Simulation summary

Ir2Si in Pnma, Sb substituting for Ir (site 1 of 2), 1 in 16 by hybrid DFT (HSE06) → substitution energy 2.6 eV
HfPd5Al in P4/mmm, no. 123, platinum incorporated on the palladium sublattice (12-fold site), sublattice concentration 1/20 by hybrid DFT (HSE06) → substitution energy -0.3 eV
Ba4Au3Zn in Pmm2, no. 25, gallium incorporated on the zinc sublattice, sublattice concentration 1/4 by DFT-PBEsol → substitution energy -0.4 eV
AgHg2TlS4 in I-42m, no. 121, aluminum incorporated on the mercury sublattice, sublattice concentration 1/8 by MS0 (remark: doubtful: it includes the strain energy of another functional's geometry) → substitution energy -2.2 eV
RbFeSe2 in C2/c, no. 15, arsenic incorporated on the selenium sublattice, sublattice concentration 1/16 by r2SCAN+rVV10 (remark: doubtful: it includes the strain energy of another functional's geometry) → substitution energy 1.9 eV
Hg2Mo2O7 in P2/c, no. 13, cadmium incorporated on the mercury sublattice, sublattice concentration 1/8 by DFT (r2SCAN) → substitution energy -0.9 eV
Y2CS in P63/mmc, Si substituting for C, 1 in 8 by hybrid DFT (HSE06) (remark: doubtful: it includes the strain energy of another functional's geometry) → substitution energy 1.1 eV
Heusler VNi2Al, iron incorporated on the nickel sublattice, sublattice concentration 1/16 by SevenNet-l3i5 (machine-learned potential) → substitution energy -0.1 eV
Ca2Al2O5 in Ima2, Ag substituting for Al (4-fold site), 1 in 8 by SevenNet-0 (machine-learned potential) → substitution energy 8.3 eV
Mg2B in P-3m1, Ga substituting for B, 1 in 18 by MACE-MPA-0 (machine-learned potential) → substitution energy 1.2 eV
Hf4PdGa in P4/mcc, no. 124, indium incorporated on the palladium sublattice, sublattice concentration 1/4 by hybrid DFT (HSE06) (remark: doubtful: it includes the strain energy of another functional's geometry) → substitution energy 1.4 eV
Sn3Ge2Si2 in P1, no. 1, aluminum incorporated on the silicon sublattice (next to 3 Ge and 1 Si), sublattice concentration 1/8 by GAM → substitution energy 0.9 eV
ordered CsCaP0.5As0.5 in P4mm, no. 99, silver incorporated on the calcium sublattice, sublattice concentration 1/8 by DFT-PBEsol → substitution energy 2.6 eV
pyrite-type RuO2, bromine incorporated on the oxygen sublattice, sublattice concentration 1/16 by hybrid DFT (HSE06) → substitution energy 4.5 eV
beta′-Mg9Si5, tin incorporated on the magnesium sublattice (4-fold site), sublattice concentration 1/18 by BEEF-vdW → substitution energy 1.2 eV
ordered In0.5Ga0.5P0.375As0.625 in P3m1, no. 156, aluminum incorporated on the gallium sublattice (site 3 of 4), sublattice concentration 1/12 by MACE-MPA-0+D3(BJ) (machine-learned potential) → substitution energy -0.2 eV
Fe2Al3Si in Fd-3m, no. 227, gallium incorporated on the silicon sublattice, sublattice concentration 1/4 by AM05 (remark: doubtful: it includes the strain energy of another functional's geometry) → substitution energy 1.1 eV
La3InO6 in Cmc21, no. 36, cadmium incorporated on the indium sublattice, sublattice concentration 1/4 by vdW-DF-cx (remark: doubtful: it includes the strain energy of another functional's geometry) → substitution energy 2.4 eV
CaGe2O5 in P-1, no. 2, chromium incorporated on the calcium sublattice, sublattice concentration 1/4 by DFT (LDA) (remark: doubtful: it includes the strain energy of another functional's geometry) → substitution energy 5.6 eV
V2Se in P4/nmm, no. 129, tellurium incorporated on the selenium sublattice, sublattice concentration 1/8 by rVV10 → substitution energy 1.0 eV
ordered Cd0.8Zn0.2S0.8Se0.2 in Imm2, no. 44, indium incorporated on the cadmium sublattice (site 4 of 4), sublattice concentration 1/12 by DFT (r2SCAN) → substitution energy 1.1 eV
ordered Mg0.25Zn0.75S0.875Se0.125 in Pm, no. 6, phosphorus incorporated on the sulfur sublattice (site 1 of 7), sublattice concentration 1/14 by hybrid DFT (HSE06) (remark: doubtful: it includes the strain energy of another functional's geometry) → substitution energy 2.8 eV
D022 TaAl3 in I4/mmm, no. 139, tungsten incorporated on the tantalum sublattice, sublattice concentration 1/9 by r2SCAN+SOC → substitution energy 0.9 eV
Al4PAsSb2 in P3m1, In substituting for Al (next to 1 As and 3 Sb), 1 in 36 by DFT (r2SCAN) → substitution energy 0.5 eV